Simulation summary

formula, space group, system, theory, remark, result
InGaS2Se, Cm, "(010)-oriented surface, 5.7-Å-thick slab", r2SCAN+SOC, doubtful: it includes the strain energy of another functional's geometry, surface energy 0.44 J m⁻²
YZr3, P63/mmc, "(10-11)-oriented surface, 7.7-Å-thick slab", DFT (r2SCAN), -, mean NN distance 2.984 Å; geometric slab thickness excluding atomic radii 6.349 Å; minimum distance between any two atoms 2.876 Å